Calculated properties

BaMnSe$_{3}$ [P6$_{3}$/mmc, hexagonal]; r²SCAN+rVV10; Mn quadrupolar coupling magnitude: 6.73 MHz; highest NQR transition frequency for Mn: 2.01 MHz; principal EFG component V$_{zz}$ at the Se site: -20.1 ×10²¹ V/m²; η of the EFG at Se: 0.41
MnNi$_{4}$Pt$_{4}$ [I4/mmm, tetragonal]; DFT-r2SCAN; volume: 13.2 Å³/atom
hydrogen [Pa$\bar{3}$, cubic]; r²SCAN+rVV10; mean net atomic charge of H from Bader analysis: 0.00 e
Fr$_{2}$LiCrCl$_{6}$ [P$\bar{3}$m1, trigonal]; r²SCAN+U+rVV10; principal EFG component V$_{zz}$ at the Cr site: -0.076 ×10²¹ V/m²; η of the EFG at Cr: 0.01; Cr quadrupolar coupling magnitude: 0.276 MHz; highest NQR transition frequency for Cr: 0.138 MHz; principal EFG component V$_{zz}$ at the Cl site: 11.3 ×10²¹ V/m²; η of the EFG at Cl: 0.24
SrNi4Sn2 [I4/mcm]; DFT-r2SCAN; bulk modulus B$_{0}$: 111 GPa
Cu$_{2}$HfGa [P6$_{3}$/mmc, hexagonal]; DFT-r2SCAN; mean ε2 over 800–2500 nm (interband only, no Drude term): 18
RhCu [P4/nmm, tetragonal]; DFT-r2SCAN; volume: 12.7 Å³/atom
CsNa$_{2}$SbBr$_{6}$ [R3, rhombohedral]; r²SCAN+rVV10 shifted to the HSE06 gap; refractive index in the long-wavelength limit: 1.96; high-frequency dielectric constant: 3.83; index of refraction at 589 nm: 2.05; zero-frequency electronic birefringence Δn(0): 0.001; birefringence at 589 nm: 0.006; Abbe number (ν$_{d}$): 13
Ba$_{3}$PtIn$_{3}$Sn$_{2}$ [P$\bar{6}$2m, hexagonal]; DFT-r2SCAN; mean Ba Bader volume: 28.1 Å^3; mean Pt Bader volume: 31.4 Å^3; mean In Bader volume: 28.5 Å^3; mean Sn Bader volume: 39.0 Å^3
SrAu$_{2}$Zn$_{2}$ [I4/mmm, tetragonal]; DFT-r2SCAN; principal EFG component V$_{zz}$ at the Sr site: 3.61 ×10²¹ V/m²; η of the EFG at Sr: 0.00; Sr quadrupolar coupling magnitude: 26.6 MHz; highest NQR transition frequency for Sr: 4.44 MHz; principal EFG component V$_{zz}$ at the Zn site: -0.59 ×10²¹ V/m²; η of the EFG at Zn: 0.00
Ag5Sn [C2/m]; DFT-r2SCAN; bulk modulus B$_{0}$: 94 GPa
Sc$_{6}$Ni$_{5}$Zn [Cmmm, orthorhombic]; DFT-r2SCAN; 450 nm reflectance: 39 %; 550 nm reflectance: 33 %; 633 nm reflectance: 35 %; 650 nm reflectance: 37 %